{"compound": "Ca4Ni3Bi8", "space_group": "P-4m2", "system": "neutral Ni vacancy (site 3 of 3), 30-atom cell, from the pure elements", "method": "PBEsol", "defect formation energy [eV]": 0.5}
{"compound": "Ir₂CuZn₅", "space_group": "I4/mmm, #139", "system": "neutral Zn vacancy (next to 4 Ir and 8 Zn), 32-atom simulation cell, with respect to the elemental phases", "method": "r²SCAN", "defect formation energy [eV]": 0.9}